Sr3Zn3Ga (P-1), (001) surface, 14.6 Å film / HSE06 hybrid DFT / calculated bandgap: 0.00 eV
Ta₂NbVN₄(112̄0) (P6̄m2, no. 187), 5.8-Å-thick slab / r2SCAN meta-GGA / calculated bandgap: 0.00 eV
CaY₂Cu₆ (P6/mmm, no. 191) / HSE06 hybrid DFT / calculated bandgap: 0.00 eV
Ag2ZnIn (I4/mmm), (100) surface, 4.1 Å film / HSE06 hybrid DFT / calculated bandgap: 0.00 eV
MgCu2Se2 (R-3m), (10-11) surface, 10.0 Å film / HSE06 hybrid DFT / calculated bandgap: 1.41 eV
ZnTeMoO6 (P21212), sheet, 2 layers / HSE06+D3 / calculated bandgap: 4.24 eV
Ir₅RhAl₆(010) (Cmmm, no. 65), 19.0-Å-thick slab / DFT (PBEsol) / calculated bandgap: 0.00 eV
ordered HfSb₀.₅As₀.₂₅P₀.₂₅(112̄0) (P3̄m1, no. 164), 3.8-Å-thick slab / DFT (PBEsol) / calculated bandgap: 0.00 eV
CaNbB₄(112̄0) (P6/mmm, no. 191), 4.6-Å-thick slab / HSE12s / calculated bandgap: 0.00 eV
CaTl₃(111) (Pm3̄m, no. 221), 5.5-Å-thick slab / HSE06 hybrid DFT / calculated bandgap: 0.00 eV; vs expt.: bulk CaTl3 (Pm-3m): band gap = 0 eV (a metal, no gap)
Zr₂TaNb₂VN₂ (I4mm, no. 107) / DFT (PBEsol) / calculated bandgap: 0.00 eV
CaPdBi (F-43m), (110) surface, 11.8 Å film / r2SCAN meta-GGA / calculated bandgap: 0.00 eV